dhcp Co (No. 194), ISPIN = 1
functional: r2SCAN
remark: doubtful: it includes the strain energy of another functional's geometry
E − E(FM start): 490.8 meV per Co atom